Computed values

## CsZnVCl6 (C2)
r²SCAN+U+rVV10 results
electron density-of-states effective mass: 10 m_e
effective conduction band density of states (300 K): 8.4e+20 cm^-3
energy separation to the next conduction band of the same spin: 1.19 eV
hole eff. mass: 21 m_e
hole DOS effective mass: 11 m_e
hole effective density of states (Nv) at 300 K: 9.5e+20 cm^-3

## ScAg2LuO4 (No. 164)
r²SCAN results
electron density-of-states effective mass: 0.66 m_e
effective conduction band density of states (300 K): 1.3e+19 cm^-3
energy separation to the next conduction band: 1.24 eV
hole eff. mass: 2.0 m_e
hole DOS effective mass: 7.3 m_e
hole effective density of states (Nv) at 300 K: 5e+20 cm^-3

## Tb3CeK4S8 (No. 166)
r²SCAN+rVV10 results
electron density-of-states effective mass: 0.84 m_e
effective conduction band density of states (300 K): 1.9e+19 cm^-3
energy separation to the next conduction band of the same spin: 0.00 eV
energy separation to the opposite-spin conduction band minimum: 0.04 eV
hole DOS effective mass: 17 m_e
hole effective density of states (Nv) at 300 K: 1.7e+21 cm^-3

## hexagonal K2SiF6
r²SCAN results
electron density-of-states effective mass: 0.55 m_e
effective conduction band density of states (300 K): 1e+19 cm^-3
energy separation to the next conduction band: 1.70 eV
hole eff. mass: 19 m_e
hole DOS effective mass: 25 m_e
hole effective density of states (Nv) at 300 K: 3.1e+21 cm^-3